compound, symmetry, theory, result
monoclinic AgZnGaSe3, #8, r2SCAN+rVV10, hole mass (along b) 0.29 m_e; hole mass (along c) 2.0 m_e; hole mass (normal to the bc plane) 10 m_e
trigonal Li2SrCaSb2, #164, r2SCAN+rVV10, hole mass (in the ab plane) 0.63 m_e; hole mass (along c) 0.11 m_e
triclinic Mo2NCl7, #2, r2SCAN+U+rVV10, hole mass (at 22° from a) 7.7 m_e; hole mass (at 13° from the normal to the ac plane) 13 m_e; hole mass (at 4° from [101]) 34 m_e
triclinic ZnNbF6, #2, r²SCAN, hole mass (at 7° from [1−10]) 6.1 m_e; hole mass (at 12° from [011]) 18 m_e; hole mass (at 19° from [11−1]) 49 m_e
orthorhombic RbKPtP2, #63, r2SCAN+rVV10, hole mass (along c) 0.14 m_e; hole mass (along a) 34 m_e
triclinic NaUO2(AsO4), #2, r²SCAN, hole mass (along b) 3.6 m_e; hole mass (at 9° from the normal to the bc plane) 6.7 m_e
monoclinic K3NaCr2O8, -, r²SCAN, hole mass (along a) 7.2 m_e; hole mass (along b) 10 m_e; hole mass (along c) 16 m_e
tetragonal CsKCl2F2, #107, r²SCAN, hole mass (in the ab plane) 2.1 m_e
orthorhombic KNa2Sn2Br7, #44, r2SCAN+rVV10, hole mass (along a) 0.12 m_e; hole mass (along c) 0.13 m_e
monoclinic Fe3Ge2O8, #14, r2SCAN+U, hole mass (at 14° from c) 32 m_e
monoclinic Li2Mn(SO4)2, -, r2SCAN+U, hole mass (at 6° from a) 24 m_e; hole mass (along b) 34 m_e
monoclinic FrNH2, #11, r²SCAN, hole mass (at 18° from c) 1.4 m_e; hole mass (at 18° from the normal to the bc plane) 1.7 m_e; hole mass (along b) 2.8 m_e
monoclinic NiFeCl5, #15, r2SCAN+U+rVV10, hole mass (at 2° from c) 0.94 m_e; hole mass (along b) 3.6 m_e; hole mass (at 2° from the normal to the bc plane) 14 m_e
rhombohedral MgAuF6, #148, r²SCAN, hole mass (in the ab plane) 19 m_e; hole mass (along c) 6.1 m_e
monoclinic Na2CuF4, #14, r²SCAN, hole mass (at 17° from [101]) 38 m_e
rhombohedral RbBi(SeO4)2, #148, r²SCAN, hole mass (in the ab plane) 5.0 m_e; hole mass (along c) 6.5 m_e
triclinic CoRhF6, #2, r2SCAN+U, hole mass (at 13° from [11−1]) 4.9 m_e; hole mass (along [1−1−1]) 9.2 m_e; hole mass (at 8° from [1−11]) 16 m_e
trigonal CsRbZrCl6, #163, r2SCAN+rVV10, hole mass (in the ab plane) 11 m_e; hole mass (along c) 3.0 m_e
triclinic PdInF6, #2, r²SCAN, hole mass (at 19° from the normal to the bc plane) 7.0 m_e; hole mass (at 16° from c) 17 m_e; hole mass (at 12° from b) 35 m_e
rhombohedral VHSe2, #160, r2SCAN+rVV10, hole mass (in the ab plane) 1.8 m_e; hole mass (along c) 1.0 m_e
tetragonal HfS, #109, r²SCAN, hole mass (in the ab plane) 0.10 m_e; hole mass (along c) 0.37 m_e
monoclinic Cd3AsBrCl2, #6, r2SCAN+rVV10, hole mass (along b) 0.14 m_e; hole mass (at 11° from c) 2.2 m_e; hole mass (at 11° from the normal to the bc plane) 5.0 m_e
trigonal Rb3AgMn2Br8, #164, r2SCAN+U+rVV10, hole mass (in the ab plane) 1.3 m_e; hole mass (along c) 25 m_e
Tl3CeBr2Cl6, P2/m, r2SCAN+rVV10, hole mass (along b) 1.6 m_e; hole mass (along a) 2.3 m_e
tetragonal Li2WF6, #136, r2SCAN+U, hole mass (in the ab plane) 6.2 m_e; hole mass (along c) 6.8 m_e
ScAsSe, Pnma, r²SCAN, hole mass (along b) 0.27 m_e; hole mass (along a) 0.29 m_e; hole mass (along c) 2.3 m_e
MnMoS4, Cmm2, r2SCAN+rVV10, hole mass (along b) 0.92 m_e; hole mass (along c) 1.4 m_e; hole mass (along a) 1.5 m_e
monoclinic C6H6CdCl2N4, #14, r2SCAN+rVV10, hole mass (at 3° from a) 10 m_e; hole mass (at 3° from the normal to the ab plane) 34 m_e
rhombohedral YBr, #166, r2SCAN+rVV10, hole mass (in the ab plane) 4.2 m_e; hole mass (along c) 0.94 m_e
triclinic C19H15NO5, #2, r2SCAN+rVV10, hole mass (at 25° from [111]) 12 m_e; hole mass (at 5° from [10−1]) 18 m_e
MgNiO2, R-3m, r2SCAN+U, hole mass (in the ab plane) 1.9 m_e
rorisite (CaClF), P4/nmm, r²SCAN, hole mass (in the ab plane) 7.7 m_e; hole mass (along c) 7.8 m_e